Computed values

## Cl-terminated Ge(111) (one Cl per top Ge) with 21.7 O per nm² adsorbed, cell area 1.25 nm²
r²SCAN+rVV10 results
remark: a rebuilt layer, which a real surface needn't reach
mean atoms-in-molecules (AIM) charge on added O attached to 2 Ge and sitting more than 0.6 Å below the highest of them: -1.27 e
mean length of the bonds from added O to its Ge neighbours (2 bonded, one or more over 0.6 Å higher than the O): 1.752 Å

## HBr/m-WO3(001) at a coverage of 2.8 HBr per nm², starting from the clean surface, cell area 1.08 nm²
r²SCAN+rVV10 results
Bader charge state (average net charge) of newly added Br attached to 1 W: -0.46 e
r(Br-W), average bond length for added Br atoms bonded to 1 W: 2.558 Å